{"formula": "[Hf(C2H3NO2)(OH)4]²⁻ in aqueous solution", "case": "distorted octahedral, singlet, ligand bound by 1 O on N and 1 carbonyl O; ligand, in any protonation state: acetohydroxamate", "xc": "ωB97M-V/SMD//B3LYP-D4 with no outer waters", "intrinsic atomic orbital (IAO) charge of the Hf atom [e]": 1.62, "intrinsic atomic orbital charge on the acetohydroxamate ligand [e]": -1.29, "mean q_IAO per OH ligand [e]": -0.58, "IAO partial charge of the most positively charged hydrogen atom [e]": 0.380}